| Formula | Symmetry | Functional | Formation energy [eV per atom] | expt. |
|---|---|---|---|---|
| Al$_3$TlTe$_5$ | No. 11 | r2SCAN+rVV10 | -0.46 | - |
| NaO$_4$ | No. 12 | HSE06 | -0.39 | - |
| FeNbO$_4$ (iron(III) niobate) | No. 13 | r2SCAN+U | -2.45 | - |
| Mo$_3$Mg$_2$F$_{15}$ | No. 10 | r2SCAN | -2.96 | - |
| V$_3$GaCoSe$_8$ | No. 160 | r2SCAN | -0.79 | - |
| Fe$_3$O$_2$F$_5$ | No. 5 | r2SCAN+U | -2.31 | - |
| Li7SbO6 | R3 | r2SCAN | -2.00 | - |
| PbRb$_4$Br$_6$ | No. 167 | r2SCAN+rVV10 | -1.75 | - |
| K$_3$W$_2$Cl$_9$ (potassium nonachloroditungstate(III)) | No. 146 | r2SCAN+U | -1.58 | K3W2Cl9 (P63/m): formation enthalpy = -2355 kJ/mol (298 K, combustion and solution calorimetry) |
| La$_4$N$_2$S$_3$ | No. 58 | HSE06 | -2.10 | - |
| PbV$_3$O$_{10}$P | No. 14 | r2SCAN+U | -2.35 | - |
| Mg$_5$As$_2$Te$_2$ | No. 164 | r2SCAN+rVV10 | -0.87 | - |
| Co$_4$Fe$_2$VTi | No. 123 | r2SCAN | -0.23 | - |
| defect chalcopyrite magnesium gallium selenide | - | HSE06+D3 | -0.92 | - |
| NdMg3 | P63/mmc | PBE | -0.07 | - |
| CsPrBi2 | R-3m | PBE | -0.41 | - |